DFT results

formula & case & method & remark & d(Si–C) between the attacked and leaving atoms [angstrom] & r(Si_attacked–O_molecule) [angstrom] & interatomic distance between the reacting molecule's O and the migrating H [angstrom] & r(leaving C···transferred H) [angstrom] \\
\hline
amorphous SiBCN with 8% H (modelled as Si28B24N54C8H10) & reaction Si-C + CH3OH → Si-OCH3 + H-C of one molecule with one Si-C bond, at one 1.81 Å bond picked as typical, with the attacked Si bonded to 2 N and 2 C, and the leaving C to 2 B and 2 Si at angles of 81°, 104° and 132° to the bond, in the product & r²SCAN+rVV10 & the glass is a bond-switching model; other bonds change too; the attacked bond doesn't fully break & 2.01 & 1.81 & 1.99 & 1.10 \\